DFT (r2SCAN) predicts that an O vacancy with added N near the interface of amorphous Al2O3 on bixbyite In2O3(001) (2.4 Å into the bixbyite In2O3 from interface 1) (remark: one site in one model; a metastable level in HSE06; the defect moves or rebonds away from this site; includes a wider rearrangement of the stack; an unsure charge correction; the same calculation in HSE06 missed its lab check) has a transition level above valence band of bixbyite In2O3 (+4/+3) of 1.41 eV.